Calculated properties

Crystal; Symmetry; Theory; Computed least direct gap [eV]
RbLuO2; R-3m; hybrid DFT (HSE06); 5.14